First-principles data

At the r2SCAN level, ZnO (P3m1) (remark: signs depend on the cell's orientation) shows a Pockels coefficient (r33) of -4.25 pm/V, a Pockels coefficient (r13) of 2.13 pm/V, a Pockels coefficient (r51) of 1.99 pm/V and a Pockels coefficient (r22) of 1.80 pm/V.
At the r2SCAN level, rhombohedral Ca3SiO5 (R3m) shows a highest mode slope of 7.2 cm-1/GPa, a highest mode Gruneisen parameter of 0.80, a least Gruneisen parameter of modes from 50 cm-1 of -5.5 and a bulk modulus of 108 GPa.
According to r2SCAN+rVV10, InAgSiSe$_{4}$ (I-4, #82) has a vibrational free energy (50 K) of 29 meV/atom, a vibrational free energy (100 K) of 24 meV/atom, a vibrational free energy (200 K) of 0.0 meV/atom, a vibrational free energy (298 K) of -34 meV/atom, a vibrational free energy (600 K) of -182 meV/atom and a vibrational free energy (1000 K) of -436 meV/atom.
According to r2SCAN+U, Ir$_{2}$FeBa$_{3}$O$_{9}$ (P6$_{3}$/mmc, #194) has a rms displacement along one axis at 0 K (Ba) of 0.036 Å, a rms displacement along one axis at 0 K (Fe) of 0.040 Å, a rms displacement along one axis at 0 K (Ir) of 0.026 Å and a rms displacement along one axis at 0 K (O) of 0.058 Å.